Calculated properties

HfO$_4$Sn [P-42$_1$m, #113], gallium-for-tin substitution, 1 in 4 | HSE06 (remark: doubtful) | total magnetization of the cell 1 Bohr magnetons
Na$_2$O$_2$Zn [P2$_1$/c, #14], neutral sodium vacancy defect (site 1 of 2), 40-atom cell | LDA (remark: doubtful: the moment doesn't fit the electron count, so bands are partly filled on this k-mesh) | total magnetization of the cell 0.759 Bohr magnetons | maximum local spin moment 0.152 Bohr magnetons
copper(I) tetracyanoborate (CuBC$_4$N$_4$) [P-43m, #215], chromium-for-copper substitution, 1 in 4 | BLYP+U | total magnetization of the cell 5 Bohr magnetons | maximum local spin moment 4.098 Bohr magnetons
tetragonal perovskite potassium manganese trifluoride [I4/mcm, #140], gold-for-manganese substitution, 1 in 8 | PBEsol | total magnetization of the cell 4 Bohr magnetons | maximum local spin moment 4.266 Bohr magnetons
strontium aluminum niobate (Sr$_2$AlNbO$_6$) [Fm-3m, #225], ruthenium-for-aluminum substitution, 1 in 4 | PBEsol | total magnetization of the cell 1 Bohr magnetons | maximum local spin moment 0.624 Bohr magnetons
Bi$_3$Fe$_3$O$_{12}$PbTi [P1, #1], neutral bismuth vacancy defect (site 2 of 3), 40-atom cell | r2SCAN+rVV10 (remark: not the ground state) | total magnetization of the cell 27 Bohr magnetons | maximum local spin moment 3.809 Bohr magnetons
Cu$_2$GeO$_4$ [C2/c, #15], iron-for-copper substitution, 1 in 8 | r2SCAN+rVV10 (remark: doubtful: the moment doesn't fit the electron count, so bands are partly filled on this k-mesh) | total magnetization of the cell 3.511 Bohr magnetons | maximum local spin moment 3.744 Bohr magnetons
Al$_6$AsP$_3$Sb$_2$ [P3m1, #156], silicon-for-aluminum substitution (site 4 of 6), 1 in 18 | r2SCAN (remark: doubtful) | total magnetization of the cell 0.333 Bohr magnetons | maximum local spin moment 0.012 Bohr magnetons
Ba3SiO5 [I4/mcm], Fe substituting for Si, 1 in 4 | PBEsol+SOC | total magnetization of the cell 3.994 Bohr magnetons | maximum local spin moment 2.905 Bohr magnetons | maximum absolute site-resolved orbital moment m$_{orb}$ 0.126 Bohr magnetons
BaF$_{12}$Rh$_2$ [P-1, #2], neutral rhodium vacancy defect, 30-atom cell | rVV10 | total magnetization of the cell 9 Bohr magnetons | maximum local spin moment 1.083 Bohr magnetons
Ga$_2$MgSe$_2$Te$_2$ [C2, #5], lithium-for-magnesium substitution, 1 in 5 | r2SCAN (remark: doubtful: the moment doesn't fit the electron count, so bands are partly filled on this k-mesh) | total magnetization of the cell 0.747 Bohr magnetons | maximum local spin moment 0.095 Bohr magnetons
AlGa$_5$N$_6$ [C222, #21], neutral gallium vacancy defect (site 2 of 3), 24-atom cell | LDA (remark: doubtful) | total magnetization of the cell 0.125 Bohr magnetons | maximum local spin moment 0.013 Bohr magnetons
M'-lutetium orthotantalate, molybdenum-for-lutetium substitution, 1 in 4 | vdW-DF2 | total magnetization of the cell 3 Bohr magnetons | maximum local spin moment 2.339 Bohr magnetons
rock-salt calcia, iridium-for-calcium substitution, 1 in 16 | PBEsol | total magnetization of the cell 1 Bohr magnetons
Ba$_2$CdO$_6$Po [Fm-3m, #225], phosphorus-for-polonium substitution, 1 in 4 | AM05 | total magnetization of the cell 1.074 Bohr magnetons | maximum local spin moment 0.153 Bohr magnetons
zinc-blende ZnS, scandium-for-zinc substitution, 1 in 27 | r2SCAN (remark: doubtful: the moment doesn't fit the electron count, so bands are partly filled on this k-mesh) | total magnetization of the cell 0.750 Bohr magnetons | maximum local spin moment 0.443 Bohr magnetons